crystal, case, method, remark, quadrupole coupling C_Q of ¹⁷O [MHz]
low-density a-InGaZnO4 model with ρ = 4.75 g·cm⁻³, "O atom (bonded to 1 In and 2 Ga at 1.83 to 2.22 Å), sample 7, generated by quenching, no defect introduced", LAK on r2SCAN geometries, such values missed their lab check; a learned potential made the glass, 3.44